Computed values

Compound & Space group & Theory & Remark & Mixing energy relative to Ga₃PAs₂ and In₃PAs₂ in the Imm2 structure [meV/atom] \\
\hline
GaIn₂PAs₂ & Imm2 & DFT (LDA) & doubtful: it includes the strain energy of another functional's geometry & 15.50 \\